{"compound": "BN", "space_group": "Fmm2", "system": "[001], [100] shear strain component = +2.25%", "method": "HSE06", "calculated band gap [eV]": 4.68, "observed": "unstrained BN (hexagonal, P63/mmc): band gap 6.4 eV (approximate)"}
{"compound": "HfZrRu2Bi2", "space_group": "P-4m2", "system": "same cell size and shape as HfZrRu2Sb2", "method": "PET-OMAD-S (machine-learned potential)", "remark": "without LO-TO splitting", "highest zone-center phonon frequency [cm⁻¹]": 205}
{"compound": "HfPb2", "space_group": "P4/nmm", "system": "on the lattice of HfSb2", "method": "r2SCAN", "lowest optical phonon at the zone centre (negative if imaginary) [cm⁻¹]": 30.45}
{"compound": "Mg2SnS3O", "space_group": "Cm", "system": "[001], [010] shear strain component = +3.6%", "method": "r2SCAN", "remark": "without LO-TO splitting", "highest zone-center phonon frequency [cm⁻¹]": 571}